r2SCAN on HSE06 geometries run on monoclinic ZrO2 (P21/c, no. 14), Ga at the Zr position neighboring an O monovacancy, charge +2, spin 1/2, on the O site with 3 Zr at a mean 2.09 Å, about C1 symmetry, nucleus: Zr with 7 O at 2.03 to 2.68 Å, 2.68 Å from the atom with the most spin finished: ⁹¹Zr nuclear quadrupole coupling constant (NQCC) = -66.0 MHz, Voronoi spin population of the atom = -0.005 electrons
PBEsol on HSE06 geometries run on tetragonal ZrSiO4 (I41/amd, no. 141), La at the Zr position, charge 0, spin 1/2, about C1 symmetry, nucleus: Zr with 8 O at 2.05 to 2.31 Å, 2.11 Å from the atom with the most spin (remark: the defect's images may have set the spin's place) finished: ⁹¹Zr nuclear quadrupole coupling constant (NQCC) = -26.8 MHz, Voronoi spin population of the atom = -0.009 electrons
r2SCAN on HSE06 geometries run on HfZrO4 (Pc, no. 7), Al at the Zr position neighboring La at the Zr position, polar orthorhombic phase, Hf and Zr in alternate (001) planes, charge -1, spin 1/2, about C1 symmetry, nucleus: Zr with 7 O at 2.06 to 2.22 Å, 2.15 Å from the atom with the most spin (remark: this charge is never the stable one) finished: ⁹¹Zr nuclear quadrupole coupling constant (NQCC) = -15.6 MHz, Voronoi spin population of the atom = -0.008 electrons